1. hydroxylated α-cristobalite SiO2(101) with 4.9 single silanols per nm², reaction O-SiMe3* + Zr(NMe2)4 → O-Zr(NMe2)3* + SiMe3(NMe2) (inhibitor's displacement; following O-H* + SiMe3(NMe2) → O-SiMe3* + HNMe2; the grafted Si is bonded to one O of the surface), A = 1.63 nm² per surface cell: ωB97M-V//r2SCAN+rVV10 (remark: not checked against measurements; a barrierless path may exist; other bonds change too; the saddle may be that of another motion) backward barrier from the adsorbed products 2.21 eV
2. hydroxylated (-111) face of monoclinic-phase HfO2 with singly coordinated OH at 2.3 nm⁻² and bridging OH at 2.3 nm⁻², band of the O-H stretch of hydrogen-bonded OH bonded to two Hf (one mode per cell) at the reacting site before the step O-H* + GaEt3 → O-GaEt2* + C2H6, in-plane cell area of 1.3 nm²: DFT-PBEsol (remark: not checked against measurements) IR intensity per cell from the dynamic dipole normal to the surface 47 km/mol